DFT results

* rhombohedral CaTcF₆ (R3̄): WC (remark: doubtful: the average over energy may be far from the value at the Fermi level itself, and can even change the other way) DOS within ~0.2 eV of EF 1.876 states/eV per atom
* cubic perovskite SrFeO3 (Pm-3m): r2SCAN+SOC DOS within ~0.2 eV of EF 0.164 states/eV per atom, max. atomic spin moment ms 3.385 μ_B, largest orbital moment magnitude on any atom 0.012 μ_B; vs lab value: ordered moment = 2.7 μB (cubic perovskite, for Fe, 77 K, stoichiometric, helical order)
* tetragonal YCuZnGa₂ (I4mm): DFT-PBEsol DOS within ~0.2 eV of EF 0.392 states/eV per atom
* W2PtAl3 (R-3m), on the lattice of Ta2PtAl3: DFT (LDA) DOS within ~0.2 eV of EF 0.472 states/eV per atom
* InB3NP3 (Pm): GFN1-xTB (tight binding) DOS within ~0.2 eV of EF 0.144 states/eV per atom
* monoclinic HfTaS₂Se₂ (C2/m), -0.75% (100) biaxial strain: rev-vdW-DF2 DOS within ~0.2 eV of EF 0.349 states/eV per atom, strain energy Es 1.380 meV per atom, average of the two in-plane principal stresses (tension taken as positive) -1.288 GPa
* trigonal TiAgAl₃ (P3m1): DFT (LDA) DOS within ~0.2 eV of EF 0.628 states/eV per atom
* tetragonal Pb₂VO₄ (I4/mmm): PBEsol+SOC DOS within ~0.2 eV of EF 0.326 states/eV per atom, max. atomic spin moment ms 0.905 μ_B, largest orbital moment magnitude on any atom 0.007 μ_B
* tetragonal CoNi₅Al (I4mm), lattice parameters set to CoCu₅Al values: DFT-PBEsol DOS within ~0.2 eV of EF 1.352 states/eV per atom, spin polarization near EF -68.31 %, max. atomic spin moment ms 1.777 μ_B
* rhombohedral TaNbCN (R3̄m): DFT-PBEsol DOS within ~0.2 eV of EF 0.288 states/eV per atom
* trigonal PdPt₂NiGe₂ (P3m1), under 4.5 GPa: DFT-HSE06 DOS within ~0.2 eV of EF 0.256 states/eV per atom
* trigonal Sn₂VS₃Te₃ (P3m1): DFT (LDA) DOS within ~0.2 eV of EF 0.609 states/eV per atom, spin polarization near EF 45.11 %, max. atomic spin moment ms 1.313 μ_B
* hexagonal LaGa₂ (P6/mmm), -1.2% (112̄0) biaxial strain: DFT-PBEsol DOS within ~0.2 eV of EF 0.584 states/eV per atom, Fermi velocity averaged over the Fermi surface 4.397 10⁵ m/s, strain energy Es 3.386 meV per atom, average of the two in-plane principal stresses (tension taken as positive) -1.934 GPa
* tetragonal Ti₂CrRh (P4/mmm): DFT-r2SCAN DOS within ~0.2 eV of EF 0.726 states/eV per atom, Fermi velocity averaged over the Fermi surface 3.300 10⁵ m/s
* orthorhombic TiMo₆Cr (Cmmm): optB88-vdW DOS within ~0.2 eV of EF 0.529 states/eV per atom
* rhombohedral Sc₂Ir₃In₂ (R3m): DFT-PBEsol DOS within ~0.2 eV of EF 0.621 states/eV per atom
* trigonal CoAg₂CuSn₄ (P3m1): HISS DOS within ~0.2 eV of EF 0.305 states/eV per atom
* tetragonal LaNd₂SnO (P4/mmm): LDA+U DOS within ~0.2 eV of EF 0.894 states/eV per atom, spin polarization near EF 20.70 %, max. atomic spin moment ms 2.998 μ_B
* monoclinic ZrNbSe₄ (P2/m), -1.5% strain applied along the [001] axis: GFN1-xTB (tight binding) (remark: doubtful: it relaxed to a cell whose proportions differ from the given one's by over 8%) DOS within ~0.2 eV of EF 1.218 states/eV per atom, strain energy Es 0.846 meV per atom, axial stress under uniaxial loading (tensile positive) -0.937 GPa
* Cu6CoNi (P-6m2): DFT-PBEsol DOS within ~0.2 eV of EF 0.575 states/eV per atom, spin polarization near EF -27.70 %, max. atomic spin moment ms 1.664 μ_B
* orthorhombic ScCo₂Ga (Cmcm): DFT-HSE06 DOS within ~0.2 eV of EF 0.208 states/eV per atom, spin polarization near EF 53.31 %, max. atomic spin moment ms 1.573 μ_B
* cubic CrIr₃ (Pm3̄m), uniaxial ε_[111] = +1.5%, ε⊥ = 0: DFT (LDA) DOS within ~0.2 eV of EF 0.746 states/eV per atom, Fermi velocity averaged over the Fermi surface 5.548 10⁵ m/s, spin polarization near EF 35.48 %, max. atomic spin moment ms 1.371 μ_B, strain energy Es 6.877 meV per atom, axial stress under uniaxial loading (tensile positive) 10.92 GPa
* trigonal In₄NAs₃ (P3m1), +3% strain applied along the [0001] axis: DFT-PBEsol DOS within ~0.2 eV of EF 0.126 states/eV per atom, strain energy Es 6.552 meV per atom, axial stress under uniaxial loading (tensile positive) 2.831 GPa
* C40 titanium disilicide (P6₂22), uniaxial ε_[11̄00] = +1.5%, ε⊥ = 0: revTPSS DOS within ~0.2 eV of EF 0.400 states/eV per atom
* rhombohedral Zr₄TiN₅ (R3̄m): DFT-HSE06 DOS within ~0.2 eV of EF 0.289 states/eV per atom
* orthorhombic Ti₃VC₄ (Cmmm): DFT-r2SCAN DOS within ~0.2 eV of EF 0.300 states/eV per atom
* V6CrGe (Pm-3), +2.4% uniaxial strain along [001], other dimensions held: DFT-PBEsol DOS within ~0.2 eV of EF 0.878 states/eV per atom, strain energy Es 7.559 meV per atom, axial stress under uniaxial loading (tensile positive) 7.869 GPa
* trigonal Co₃PdNi₂ (P3m1): DFT-PBEsol DOS within ~0.2 eV of EF 1.077 states/eV per atom, spin polarization near EF -69.28 %, max. atomic spin moment ms 1.763 μ_B
* orthorhombic La₃Cu (Imm2): WC DOS within ~0.2 eV of EF 1.171 states/eV per atom, Fermi velocity averaged over the Fermi surface 2.645 10⁵ m/s
* Ga2STe2 (R-3m), on the lattice of Sb2STe2: rev-vdW-DF2 DOS within ~0.2 eV of EF 0.610 states/eV per atom
* IrAl8 (I4/mmm): DFT-PBEsol DOS within ~0.2 eV of EF 0.443 states/eV per atom
* Si7C3 (Cm): GFN1-xTB (tight binding) DOS within ~0.2 eV of EF 0.078 states/eV per atom